Simulation summary

orthorhombic CoNi4Pt (Cmmm) was studied in r²SCAN, where its volume equals 11.5 Å³ per atom.